Within transition-state theory on r2SCAN+rVV10 (no better than guessing on published processes), the initial uptake of Mo(CO)6 after the inhibitor pyrrole (100 Pa; a layer with a one-molecule gap in each cell wherever it stays) on bare W(110) versus amorphous Si3N4 with 4.3 NH2 and 4.3 NH per nm² (precursor at 10 Pa) (remark: this method missed its lab check on sticking probabilities; first steps on ideal surfaces, not a film's selectivity; one patch of a glass that a learned potential made; the limits are for a further step that takes 1 s or no time; the slab has a lower form; this approach missed its lab check on selectivity; uptake on Si3N4 is rough; uptake on W(110) is rough) is found to have a lower limit of log10 of the uptake rate on W(110) over that on Si3N4 (250 °C) of 8.5, a lower limit of log10 of the uptake rate on W(110) over that on Si3N4 (350 °C) of 4.7, a upper limit of log10 of the uptake rate on W(110) over that on Si3N4 (250 °C) of 9.5 and a upper limit of log10 of the uptake rate on W(110) over that on Si3N4 (350 °C) of 7.7. the reactant complex of the gas-phase ligand exchange SiHCl3 + Al(N(CH3)2)3 → SiHCl2N(CH3)2 + Al(N(CH3)2)2Cl (singlet) was studied in PW6B95-D3(BJ)//ωB97X-D3(BJ) (remark: not checked against measurements), where its enthalpy at 298 K relative to the separated reactants equals -37.0 kJ/mol. The reaction C3H9Si* + H2 → C3H10Si + H* at a full inhibitor layer of (dimethylamino)trimethylsilane (bound by SiMe3(NMe2) + H* → SiC3H9* + C2H7N; 2.0 per nm²) on β-phase Si<sub>3</sub>N<sub>4</sub>(0001) covered by 6.0 OH and 6.0 NH per nm² (1.50 nm² cell, gas at 10 Pa) was studied in transition-state theory on ωB97M-V//r2SCAN+rVV10 (remark: r2SCAN+rVV10 missed its lab check on layers' densities and losses; the slab has a lower form), where its Arrhenius activation energy of the reaction from the adsorbed state (250 °C) equals 2.76 eV, its log10 of the rate constant of the reaction from the adsorbed state in s⁻¹ (250 °C) equals -17.2, its log10 of the reverse rate constant in s⁻¹ (250 °C) equals -3.9, its Arrhenius activation energy of desorption of the gaseous product (250 °C) equals 0.40 eV, its log10 of the rate constant of desorption of the gaseous product in s⁻¹ (250 °C) equals 11.9 and its log10 of the reaction probability per collision (250 °C) equals -29.3. Within r2SCAN, interstitial W in Ta4N3 (I4/mmm) (an ordered alloy) (remark: not checked against measurements) is found to have a solution energy (against bulk W) of 9.23 eV. Interstitial Mn (Mn<sub>i</sub>) in h-BN (P6<sub>3</sub>/mmc) was studied in r2SCAN+rVV10 with HSE06 band edges (remark: a lower state may be missing; less sure for a partly filled d or f shell; an unsure finite-size correction; the host's gap may be too narrow), where its transition level above valence band (+2/+1) equals 1.80 eV and its transition level below conduction band (+2/+1) equals 3.71 eV. Within rev-vdW-DF2//r2SCAN+rVV10, adsorbed BCl<sub>3</sub> on a fluorinated α-Al<sub>2</sub>O<sub>3</sub> (0001) surface carrying 15.3 bridging F atoms per nm² (coverage 0.73 per nm², intact) (remark: not checked against measurements) is found to have an adsorption energy (negative if bound) of -0.26 eV. a single Mn atom adsorbed on bare Ge(100) in the p(2×2) asymmetric-dimer reconstruction (including any reaction with the surface) was studied in HSE06+D3(BJ)//r2SCAN+rVV10 (remark: the same calculation in r2SCAN+rVV10 missed its lab check; an atom lies within the surface; it reacts with the surface, and a lower structure may well be missing), where its binding energy against the free atom (positive if bound) equals 2.41 eV. the gas-phase reaction ReO3Me + H2O → ReO3(OH) + CH4 was studied in ωB97M(2)//PBE0-D3(BJ) (remark: not checked against measurements), where its reaction enthalpy at 298 K equals -50.0 kJ/mol. the gas-phase reaction SiH3(NHEt) → SiH2 + EtNH2 was studied in transition-state theory on ωB97M(2)//PBE0-D3(BJ) (remark: not checked against measurements), where its log10 of the high-pressure rate constant in s⁻¹ (200 °C) equals -19.5, its log10 of the high-pressure rate constant in s⁻¹ (300 °C) equals -13.7 and its log10 of the high-pressure rate constant in s⁻¹ (400 °C) equals -9.7. Within RPBE//r2SCAN+rVV10, the reaction O-H* + AlMe2Cl → O-AlMeCl* + CH4 (first ligand exchange) on hydroxylated monoclinic ZrO<sub>2</sub>(001) surface with a bridging OH density of 7.5 nm⁻² (1.07 nm² cell) (remark: r2SCAN+rVV10 missed its lab check on barriers) is found to have an activation barrier (from the adsorbed state) of 0.59 eV, a transition-state energy (relative to the separated reactants) of -0.10 eV and a reverse barrier (from the adsorbed products) of 1.25 eV. Within LAK ΔSCF on r2SCAN geometries, an In atom (with a share of the trapped electrons; neighbours O at 2.15, 2.15, 2.28 and 2.35 Å; nearest metal In at 2.94 Å; 2.03 Å from the defect) at an O vacancy (charge 0; the missing O was bonded to 2 In and 2 Ga; nearest metals In at 2.0 Å, In at 2.0 Å, Ga at 2.1 Å, Ga at 2.5 Å and Ga at 3.1 Å) in amorphous In-Ga oxide (In:Ga = 1:5) (remark: not checked against measurements; a learned potential made the glass) is found to have a core-level In 3d binding-energy shift (relative to its element's mean in the defect-free film) of -0.42 eV. In–O bond cleavage in In(OH)<sub>2</sub>(H<sub>2</sub>O)-OIn(OH)<sub>2</sub>(H<sub>2</sub>O) (a cluster model of In<sub>2</sub>O<sub>3</sub>) by HF<sub>2</sub>⁻ in aqueous solution (3 further explicit waters, etchant at 1 mol/L, a path on which the metal first binds the new group) was studied in ωB97M-V/SMD//B3LYP-D4 (remark: this method missed its lab check; includes the metal's uptake of water; the metal may hold too few waters; forms with a further bridge, which can be much lower, were left out), where its Gibbs energy of the product complex relative to the separated reactants (25 °C) equals -53.4 kJ/mol. Within HSE06 on r2SCAN+rVV10 geometries, Ca-doped antipolar orthorhombic Pbca Hf<sub>0.5</sub>Zr<sub>0.5</sub>O<sub>2</sub> with 3.12% Ca on the cation sites and 1.56% charge-compensating O vacancies on the O sites (clamped to the polar phase's (001) plane at +1% biaxial strain, in its own lowest orientation, one quasi-random Zr16Hf15CaO63 cell) (remark: not checked against measurements) is found to have an energy relative to the polar Pca21 film of -11.3 meV per formula unit. Within r2SCAN molecular dynamics, a recoiling Si atom in Si (Fd-3m) (bonded to 4 Si, 144-atom cell at 0 K, kicked about 3° off [100], 52° from pointing at a bonded neighbour, on a line that passes 1.9 Å from the Si atom 1.4 Å ahead) (remark: not checked against measurements; may be too low, as the damage wasn't relaxed; from the kinematics of one head-on collision with a free atom) is found to have a minimum H ion energy to give the threshold recoil (for any lasting damage) of 112 eV, a minimum He ion energy to give the threshold recoil (for any lasting damage) of 34.3 eV, a minimum B ion energy to give the threshold recoil (for any lasting damage) of 18.7 eV, a minimum F ion energy to give the threshold recoil (for any lasting damage) of 15.6 eV, a minimum Ar ion energy to give the threshold recoil (for any lasting damage) of 15.5 eV and a minimum As ion energy to give the threshold recoil (for any lasting damage) of 18.9 eV. Within r2SCAN+rVV10, wz-GaN:Sr,Hf with 25% Sr and 25% Hf as percentages of all cation sites (stress-free, one quasi-random Ga24Sr12Hf12N48 cell) is found to have a density of 6.735 g/cm³, an effective polar phonon frequency (perpendicular to c) of 421 cm-1 and an effective polar phonon frequency (along c) of 367 cm-1. Within r2SCAN, an additional H atom in a-Pd<sub>78</sub>Cu<sub>6</sub>Si<sub>16</sub> (in one cell, at the highest saddle of the easiest endless path, with nearby atoms Cu 1.67, Pd 1.70, Pd 1.76 Å away) (remark: a learned potential made the glass) is found to have a Bader charge of H of -0.10 e, a rough partial volume of H of 3.9 Å³ and a largest displacement of a host atom (one of Pd) of 0.23 Å.